Calculated properties

When CsLiP₂Zn₂ (space group P3̄m1) is calculated with PBEsol, the electron band mass is 0.13 m_e.
We ran r2SCAN+D3(BJ) on YBiO2I2 (space group P4mm) and found that its electron band mass is 0.27 m_e.
We ran WC on F₆RhTl (space group R3̄) and found that its electron band mass is 0.90 m_e.
When BaMgS₂ (space group Cmcm) is calculated with PBEsol, the electron band mass is 0.47 m_e.
When CuIn3P2Se2 (space group P-4m2) is calculated with HSE06, the electron band mass is 0.08 m_e.
We ran r2SCAN+SOC on BeHg₂MgTe₄ (space group P4̄m2) and found that its electron band mass is 0.09 m_e.
We ran PBEsol on AlCd₂CuSe₄ (space group I4̄2m) and found that its electron band mass is 0.07 m_e.
We ran vdW-DF2 on As₂CsKMg₂ (space group P4mm) and found that its electron band mass is 0.11 m_e.
When NaNb₃O₁₀Sr₂ (space group P4/mmm) is calculated with r2SCAN, the electron band mass is 0.44 m_e.
When Ge₂SSe₂Te (space group Cm) is calculated with r2SCAN+D3(BJ), the electron band mass is 0.49 m_e.
When S₄SeTeY₄ (space group C2/m) is calculated with PBEsol, the electron band mass is 0.41 m_e.
When Pb4Be2S3Se3 (space group C2/m) is calculated with rVV10, the electron band mass is 0.24 m_e.
When AsAuSr₂ (space group R3m) is calculated with mTASK, the electron band mass is 0.51 m_e.
When ordered Ba₀.₅Ca₀.₅F₂ (space group Cmc2₁) is calculated with PBEsol, the electron band mass is 0.62 m_e.
We ran HSE06 on Ba₃S₄Sn (space group Pmm2) and found that its electron band mass is 0.57 m_e.
When AuCl₃Li₄ (space group Pm3̄m) is calculated with r2SCAN (remark: doubtful), the electron band mass is 0.46 m_e.